First-principles data

ScCu₂GaO₄ (P3̄m1) by PBEsol => energy of formation -1.9 eV per atom
CaMn₃O₆ (R3) by r²SCAN => hole mass (harmonic mean over directions) 2.494 m_e, largest spin moment on one atom 4.087 μB
YB₆ (Pm3̄m) by LDA => volume 9 Å³ per atom
Mg4Sc3Ag (Im-3m) by r²SCAN => density of states within about 0.4 eV of the Fermi level 0.811 states/eV per atom
K₂ThBr₆ (P3̄1m) by rVV10 (remark: doubtful) => hole mass (harmonic mean over directions) 1.229 m_e
Zr3In (P63/mmc) by HSE12s => elastic constant C33 204.4 GPa, elastic constant C44 50.58 GPa, Poisson's ratio (Hill average) 0.291, longitudinal speed of sound in a polycrystal 4.853 km/s, transverse speed of sound in a polycrystal 2.634 km/s, elastic Debye temperature 309.9 K
ZrMo₂N (P4/nmm) by r²SCAN => resistivity at 300 K 24 μΩ cm
Ga3AsSb2 (P3m1) by PET-OMat-S (machine-learned potential) => volume 28 Å³ per atom
KNa2VO4 (I-42m), at 2.5 GPa by r²SCAN => calculated smallest direct gap 4.335 eV
HfSe (I4₁md), on the lattice of HfS by PET-OMat-S (machine-learned potential) (remark: without LO-TO splitting) => top optical phonon 276 cm⁻¹
Sr₂FeO₂F₂ (I4/mmm) by r²SCAN => density 4.856 g/cm³, mean distance to the nearest neighbour 2.273 Å, lattice constant a 3.999 Å, lattice constant c 12.87 Å, mean distance from the Fe site to its 4 nearest neighbours 2.000 Å
Be₂ZnSSe₂ (Cmc2₁) by PBEsol => energy of formation -0.8 eV per atom